First-principles data

Q: What does HSE06 give for Ir2CuAl (Fm-3m)?
A: The average volume per atom is 13.1 Å3/atom.

Q: What does PBEsol give for GaAlN2 (P4/mmm) (+3% [100] uniaxial strain, lateral dimensions fixed)?
A: The strain energy Es is 12.52 meV/atom and the longitudinal stress in uniaxial tension (+) or compression (−) is 14.73 GPa.

Task: estimate the BLYP result for D022 MoNi3 (I4/mmm) (remark: doubtful: it includes the strain energy of another functional's geometry).
Answer: E_form -0.02 eV atom⁻¹

Task: estimate the MS-B86bl result for TiN (P-6m2).
Answer: E_form -1.32 eV atom⁻¹
Measurements on TiN (face-centred cubic, Fm-3m) find a formation enthalpy of -80.5 kcal/mol.

Q: What does r2SCAN give for MgZn3Si4As8 (P1)?
A: The average volume per atom is 22.0 Å3/atom.

Q: What does PET-OMAD-S (machine-learned potential) give for TlCuHfSe3 (Cmcm)?
A: The Hill-averaged shear modulus GH is 23.62 GPa, the Hill Young's modulus EH is 60.36 GPa, the Poisson's ratio (Hill) is 0.278, the longitudinal wave velocity of the polycrystalline aggregate is 3.034 km/s, the shear sound speed (polycrystalline) is 1.682 km/s and the Debye temperature ΘD from the average sound velocity is 197.2 K.

Q: What does r2SCAN+D3(BJ)-ATM give for Ga5NPAs3 (Cm)?
A: The electron band mass is 0.06 m₀.

Task: estimate the LDA result for AgC2Se2O6F6 (P-1).
Answer: DOS near EF (about ±0.4 eV) 0.166 states/eV per atom

Q: What does rVV10 give for Hf2S3Se (Pm) ((100)-plane biaxial strain: -2.25%)?
A: The average volume per atom is 22.8 Å3/atom.

Task: estimate the r2SCAN result for KLaPbF6 (P3).
Answer: E_form -3.54 eV atom⁻¹

Task: estimate the PET-MAD-S 1.6+D3(BJ) (machine-learned potential) result for FrRbNa2OBr2 (I4mm).
Answer: Hill-averaged shear modulus GH 8.03 GPa, Hill Young's modulus EH 20.34 GPa, C11 33.02 GPa, C12 21.91 GPa, C13 5.34 GPa and C33 16.23 GPa

Q: What does PBEsol give for cubic Na3Sb (Fm-3m) (-0.5% uniaxial strain along [001])?
A: The lowest q = 0 optical phonon frequency ν_opt (minus sign if imaginary) is 86.32 cm⁻¹.

Task: estimate the r2SCAN result for TiNbGa6 (P4/mmm).
Answer: E_form -0.38 eV atom⁻¹

Q: What does r2SCAN give for ZrNi2P2 (I4/mmm)?
A: The cell parameter a is 3.692 Å, the unit-cell edge length c is 9.458 Å, the ρ_calc is 6.968 g/cm^3, the mean NN distance is 2.349 Å, the d_min(Ni–first shell) is 2.225 Å and the distance from nickel to the furthest atom in its first coordination sphere is 2.225 Å.

Task: estimate the r2SCAN result for GeSiO4 (Cmmm) ((010) biaxial strain, ε∥ = +1.6%, ε⊥ = 0).
Answer: strain energy Es 10.40 meV/atom and average in-plane stress (tensile positive) 12.50 GPa

Q: What does r2SCAN give for ScGaAl2N4 (Cm)?
A: The E_form is -1.41 eV atom⁻¹.